Computed values

PBEsol (partly with r2SCAN force constants) + T-matrix and Boltzmann transport predicts that the point defect Ru_Ga in GaAs (q = +1, without phonon-carrier scattering) (remark: the same calculation in r2SCAN missed its lab check on dopants that give free carriers; the defect's scattering is probably a little low; from a small supercell, whose images affect the defect strongly) has a lattice thermal conductivity at 300 K (1e17 defects/cm³) of 35.9 W/(m K), a lattice thermal conductivity at 300 K (1e18 defects/cm³) of 35.8 W/(m K), a lattice thermal conductivity at 300 K (1e19 defects/cm³) of 35.0 W/(m K), a lattice thermal conductivity at 300 K (1e20 defects/cm³) of 29.4 W/(m K) and a lattice thermal conductivity at 300 K (1e21 defects/cm³) of 16.3 W/(m K). transition-state theory on rev-vdW-DF2//r2SCAN+rVV10 predicts that the reaction Ru(cymene)(chd) → C16H21Ru* + H* (by C-H scission; Ru(cymene)(chd) = (1,3-cyclohexadiene)(p-cymene)ruthenium) at a full inhibitor layer of bis(dimethylamino)dimethylsilane (bound by SiMe2(NMe2)2 → SiC6H17N2* + ½ H2; 1.9 per nm²), less one molecule per cell, on bare Ru(0001) (1.57 nm² cell, gas at 10 Pa) (remark: not checked against measurements; a spectator ligand has slipped on or left its metal; assumes that the H is carried off; from a constrained structure, not a true saddle; the top may be a constrained point on the way into the layer; with estimated vibrations) has a log10 of the net rate per site in s⁻¹, ignoring competing reactions (150 °C) of -1.6, a log10 of the net rate per site in s⁻¹, ignoring competing reactions (250 °C) of -1.7 and a log10 of the net rate per site in s⁻¹, ignoring competing reactions (350 °C) of -1.8. DFT (r2SCAN) predicts that the 12 Ga atoms in amorphous indium gallium zinc oxide with an atomic ratio of In:Ga:Zn = 1:1:4 (quenched sample no. 1, free of defects) (remark: not checked against measurements; a learned potential made the glass) has a standard deviation over atoms of the initial-state Ga 1s shift of 0.20 eV, a lowest initial-state Ga 1s binding-energy shift (relative to their mean) of -0.27 eV and a highest initial-state Ga 1s binding-energy shift (relative to their mean) of 0.35 eV. PBEsol ΔSCF on r2SCAN geometries gives an O atom (bonded to 4 Hf at 2.19 to 2.32 Å; 3.4 Å from the defect's centre; 4.9 Å into the amorphous HfO2 from the electrode's outer plane) at N on O's site (2.1 Å into the amorphous HfO2 from the electrode's outer plane) in a stack of a-HfO2 between two TiN(001) contacts (5.2 extra O/nm²) (remark: atoms' shifts narrowly missed their lab check; one small model of the interface; the stack has a lower, rebuilt form; the oxide's binding energies are probably too high) a core-level O 1s binding energy (from the Fermi level, calibrated to one measured line) of 530.22 eV. r2SCAN+rVV10 with spin–orbit coupling predicts that an adatom of Hf on free-standing monolayer 2H-MoSe2 (remark: the same atoms are lower as another defect; such values missed their lab check) has a transition level above valence band (+1/0) of 0.73 eV, a transition level below conduction band (+1/0) of 0.73 eV, a transition level relative to the vacuum level (+1/0) of -4.75 eV, a transition level above valence band (0/-1) of 1.51 eV, a transition level below conduction band (0/-1) of -0.04 eV and a transition level relative to the vacuum level (0/-1) of -3.97 eV. PBE0-D3(BJ) predicts that gaseous Zn(dmp)2 (dmp: 3-dimethylaminopropyl) has a dipole moment of 2.58 D, a HOMO energy of -5.68 eV, a calculated HOMO-LUMO gap of 5.39 eV, a zero-point energy of 879.0 kJ/mol, a standard entropy at 298 K of 534 J/(mol K) and a harmonic wavenumber of the strongest infrared band of 2975 cm-1. a collision-limit estimate on r2SCAN-D4//PBE0-D3(BJ) gives the gas-phase reaction MoCl5(NH2) → MoCl5 + NH2 (remark: not checked against measurements) a log10 of an upper bound on the high-pressure rate constant in s⁻¹ (200 °C) of 0.7, a log10 of an upper bound on the high-pressure rate constant in s⁻¹ (300 °C) of 3.7 and a log10 of an upper bound on the high-pressure rate constant in s⁻¹ (400 °C) of 5.9. B2GP-PLYP-D3(BJ)//ωB97X-D3(BJ) gives the gas-phase ion-pair formation e⁻ + BH2Me → BHMe⁺ + H⁻ + e⁻ (remark: not checked against measurements) a thermochemical threshold energy at 0 K of 10.79 eV. r2SCAN+rVV10 on rescaled rev-vdW-DF2 geometries gives a layer of atomic O on the Si-terminated NbSi2(10-12) surface (O at a coverage of 4.9 × 10¹⁸ atoms m⁻²) (remark: the same calculation in rev-vdW-DF2 missed its lab check on pure metals) a mean adsorption energy per O atom (O taken from gaseous H2O minus H2, negative if exothermic) of -1.51 eV. rev-vdW-DF2//r2SCAN+rVV10 gives the reaction Ru(tmm)(CO)3 → Ru(tmm)(CO)2* + CO (Ru(tmm)(CO)3 = tricarbonyl(trimethylenemethane)ruthenium) at a full inhibitor layer of butylphosphonic acid (bound by BuPO3H2 + OH* → PC4H10O3* + H2O; 3.3 per nm²) on amorphous HfO2 with 6.7 OH per nm² (1.19 nm² cell) (remark: not checked against measurements; one patch of a glass that a learned potential made) a reaction energy (from the separated reactants to the adsorbed products) of 2.81 eV. RPBE on r2SCAN+rVV10 geometries predicts that single Zr adatom on freestanding single-layer h-BN with an B-centred tetravacancy (central B and its three neighbours removed) (remark: the same calculation in r2SCAN+rVV10 missed its lab check) has a binding energy (at its deepest site, against the free atom, positive if bound) of 3.38 eV and an energy relative to an adatom on the pristine sheet (at its deepest site) of -2.91 eV. harmonic transition-state theory on r2SCAN+rVV10//rev-vdW-DF2 gives the reaction SiCl2I* → SiClI* + Cl* on Si-terminated C54-TiSi2(111) (remark: the same calculation in rev-vdW-DF2 missed its lab check on barriers) a log10 of the forward rate constant in s⁻¹ (200 °C) of 9.7, a log10 of the forward rate constant in s⁻¹ (300 °C) of 10.2, a log10 of the forward rate constant in s⁻¹ (400 °C) of 10.6 and a log10 of the backward rate constant in s⁻¹ (300 °C, per site at unit coverages) of 10.7.